Computed values

AlN (aluminum nitride), scandium substituting for aluminum paired with an aluminum monovacancy, M_tot = 2 μ_B at q = +1, M_tot = 3 μ_B at q = 0, metastable state at q = 0; HISS (remark: the spin is unsure; may be a broken-symmetry spin state; the pair isn't bound at some charges; such values missed their lab check); E_rel (q = +1, from the q = 0 geometry) 0.79 eV; S (q = +1, from the q = 0 geometry) 15; ħΩ (charge +1, +1/0 configuration coordinate) 44 meV; E_rel (q = 0, from the q = +1 geometry) 0.61 eV; S (q = 0, from the q = +1 geometry) 11; ħΩ (charge 0, +1/0 configuration coordinate) 43 meV
zinc-blende SiC, beryllium substituting for silicon, M_tot = 1 μ_B at q = -1, M_tot = 0 μ_B at q = -2; r2SCAN (remark: from an extrapolated curve; such values missed their lab check); E_rel (q = -1, from the q = -2 geometry) 0.46 eV; S (q = -1, from the q = -2 geometry) 8.0
α-quartz SiO2, aluminum substituting for silicon paired with arsenic substituting for silicon, M_tot = 0 μ_B at q = 0, M_tot = 1 μ_B at q = -1; r2SCAN (remark: one charge is never the lowest (negative U); such values missed their lab check); E_rel (q = 0, from the q = -1 geometry) 2.66 eV; S (q = 0, from the q = -1 geometry) 75; ħΩ (charge 0, 0/-1 configuration coordinate) 32 meV; ħΩ (charge -1, 0/-1 configuration coordinate) 36 meV; full width at half maximum of the emission band at 0 K for hole capture at charge -1 0.69 eV
Si, substitutional aluminum paired with substitutional aluminum, M_tot = 0 μ_B at q = 0, M_tot = 1 μ_B at q = -1; DD-r²SCAN (remark: such values missed their lab check); E_rel (q = 0, from the q = -1 geometry) 0.16 eV; S (q = 0, from the q = -1 geometry) 6.5; ħΩ (charge 0, 0/-1 configuration coordinate) 25 meV; E_rel (q = -1, from the q = 0 geometry) 0.24 eV; S (q = -1, from the q = 0 geometry) 7.0; ħΩ (charge -1, 0/-1 configuration coordinate) 35 meV